First-principles data

Bi2CuO6Pt (P2_1/c) / r2SCAN+U / highest spin moment in any atom-centred sphere 0.64 μB / stabilization energy of the best altermagnetic state over the best competing magnetic state -4.7 meV per magnetic atom
FeSb2Se4 (C2/m) / r2SCAN+rVV10 / highest spin moment in any atom-centred sphere 3.37 μB
MnAu3Zn4 (C2/m) / r²SCAN / highest spin moment in any atom-centred sphere 3.96 μB
C2Mn4SiZn (P-6m2) / r²SCAN / highest spin moment in any atom-centred sphere 2.42 μB / mean spin-splitting energy over the uppermost 1 eV of the occupied bands 0.026 eV / average spin splitting within 1 eV above the conduction band minimum 0.019 eV / maximum current spin polarization 0.0 % / stabilization energy of the best altermagnetic state over the best competing magnetic state 9.9 meV per magnetic atom
Ce2Cu2Mg (P4/mbm) / r²SCAN / highest spin moment in any atom-centred sphere 0.97 μB / stabilization energy of the best altermagnetic state over the best competing magnetic state -5.2 meV per magnetic atom
FeO12P3SrTi (R3c) / r2SCAN+U / highest spin moment in any atom-centred sphere 4.05 μB / mean spin-splitting energy over the uppermost 1 eV of the occupied bands 0.008 eV / average spin splitting within 1 eV above the conduction band minimum 0.004 eV / stabilization energy of the best altermagnetic state over the best competing magnetic state 6.3 meV per magnetic atom
Cl6KNp (R-3) / r2SCAN+rVV10 / highest spin moment in any atom-centred sphere 2.15 μB
CuTi12Zn3 (P4/mmm) / r²SCAN / highest spin moment in any atom-centred sphere 0.60 μB
Eu2S4Sn (Pbam) / r2SCAN+rVV10 / highest spin moment in any atom-centred sphere 6.67 μB / stabilization energy of the best altermagnetic state over the best competing magnetic state -11 meV per magnetic atom
Sc5ZrCo4 (P4/mmm) / r²SCAN / highest spin moment in any atom-centred sphere 1.23 μB
W2O2(PO4)(P2O7) (P21/c) / r2SCAN+U / highest spin moment in any atom-centred sphere 0.33 μB / stabilization energy of the best altermagnetic state over the best competing magnetic state 0.0 meV per magnetic atom
FeO6SbZr (P312) / r2SCAN+U / highest spin moment in any atom-centred sphere 4.02 μB